Computed values

tetragonal TaRuN (P4/nmm) was studied in PBE, where its lattice parameter a equals 3.023 Å and its lattice parameter c equals 7.981 Å. Within PBE+D3(BJ), Al on the Ga site (AlGa) (next to 1 Ga and 3 S) in trigonal InGa3Se3S (P3m1) (sublattice concentration 1/12) is found to have a lattice parameter a of 3.791 Å, a lattice parameter c of 15.95 Å, a mean distance between the dopant and its 4 nearest neighbours of 2.383 Å and a change in average atomic volume of -0.005 %.